Computed values

Task: estimate the HSE06 result for a complex of carbon on the oxygen site and lanthanum on the aluminum site in α-alumina (R-3c) (charge +1, spin 1/2, about C1 symmetry, nucleus: O with 4 Al at 1.83 to 1.97 Å, 2.6 Å from the atom with the most spin) (remark: this charge is never the stable one).
Answer: isotropic hyperfine parameter a for ¹⁷O -24.2 MHz, A$_{dip}$(¹⁷O) (A∥ = A$_{iso}$ + 2A_dip) -7.02 MHz, e²qQ/h for ¹⁷O 2.53 MHz, EFG asymmetry parameter η 0.89, net unpaired spin inside the atomic Voronoi polyhedron 0.043 electrons and s-orbital spin population in the atom's PAW sphere 0.003 electrons

Task: estimate the r2SCAN on HSE06 geometries result for F on O's site next to Lu on Hf's site in monoclinic HfO2 (P21/c) (charge +1, spin 1/2, on the O site with 3 Hf at a mean 2.08 Å, about C1 symmetry, nucleus: O with 2 Hf at 2.13 to 2.15 Å and 1 Lu at 2.38 Å, with the most spin) (remark: in a test radical the isotropic part was over 25% off the all-electron value).
Answer: isotropic hyperfine parameter a for ¹⁷O -75.7 MHz and A$_{dip}$(¹⁷O) (A∥ = A$_{iso}$ + 2A_dip) -93.0 MHz